DFT results

At the HSE06-D3(BJ)//r²SCAN+rVV10 level, MoCl5 adsorbed on Si0.5Ge0.5(100)-(2×1) slab with one H adsorbed on each atom of the surface dimers (supercell area of 1.22 nm²) (remark: not checked against measurements; one random arrangement of the alloy) shows a molecular ΔE_ads (negative for binding) of -1.08 eV. At the rev-vdW-DF2//r²SCAN+rVV10 level, (cyclopentadienyl)tris(dimethylamido)zirconium adsorbed on a full inhibitor layer of (dimethylamino)trimethylsilane (bound by SiMe3(NMe2) + H* → SiC3H9* + C2H7N; 2.5 per nm²) on amorphous HfO2 surface with an OH density of 6.7 nm⁻² (supercell area of 1.19 nm²) (remark: not checked against measurements; one patch of a glass that a learned potential made) shows a molecular ΔE_ads (negative for binding) of -0.67 eV. According to optB88-vdW//r²SCAN+rVV10, tetrakis(dimethylamido)hafnium adsorbed on a full inhibitor layer of bis(dimethylamino)dimethylsilane (bound by SiMe2(NMe2)2 + H* → SiC4H12N* + C2H7N; 3.1 per nm²) on amorphous Ta2O5 with 4.7 OH per nm² (1.27 nm² cell) (remark: not checked against measurements; one patch of a glass that a learned potential made; the slab has a lower form) has a molecular ΔE_ads (negative for binding) of -0.96 eV. According to r²SCAN+rVV10, dicarbonyl(cyclopentadienyl)(ethyl)ruthenium adsorbed on a full inhibitor layer of aniline (bound by aniline → C6H6N* + ½ H2; 5.4 per nm²), less one molecule per cell, on bare Cu(111) (1.48 nm² cell) (remark: not checked against measurements) has a molecular ΔE_ads (negative for binding) of -0.57 eV.